Q: What does r²SCAN give for the 151Eu Mössbauer spectrum of LiEuAs (Pnma)?
A: The Eu Mössbauer isomer shift with respect to EuF3 is -10.0 mm/s, the signed quadrupole coupling constant (QCC) of Eu is 7.79 mm/s, the EFG Vzz (Eu) is 6.20 ×10²¹ V/m² and the EFG asymmetry parameter η at the Eu site is 0.10.

Q: What does r²SCAN give for 151Eu Mössbauer spectroscopy of orthorhombic EuPdSn (No. 62)?
A: The Eu Mössbauer isomer shift with respect to EuF3 is -7.8 mm/s, the signed quadrupole coupling constant (QCC) of Eu is 7.53 mm/s, the EFG Vzz (Eu) is 5.99 ×10²¹ V/m² and the EFG asymmetry parameter η at the Eu site is 0.29.

Q: What does r²SCAN give for the 151Eu Mössbauer spectrum of EuZn2As2 (P-3m1)?
A: The Eu Mössbauer isomer shift with respect to EuF3 is -10.9 mm/s, the signed quadrupole coupling constant (QCC) of Eu is -0.88 mm/s, the EFG Vzz (Eu) is -0.70 ×10²¹ V/m² and the EFG asymmetry parameter η at the Eu site is 0.00.

Q: What does r²SCAN give for 151Eu Mössbauer spectroscopy of tetragonal Li2EuSiS4 (No. 121)?
A: The Eu Mössbauer isomer shift with respect to EuF3 is -13.6 mm/s, the signed quadrupole coupling constant (QCC) of Eu is -3.49 mm/s, the EFG Vzz (Eu) is -2.78 ×10²¹ V/m² and the EFG asymmetry parameter η at the Eu site is 0.00.